When NiAs-type NiSb (biaxially strained by -1% in the (0001) plane) is calculated with PBEsol, the strain component in the direction normal to (0001) is 0.963 %. When Si2GeSn (space group P-4m2) is calculated with LDA, the lowest optical phonon frequency at Γ (imaginary shown as negative) is 72.43 cm-1.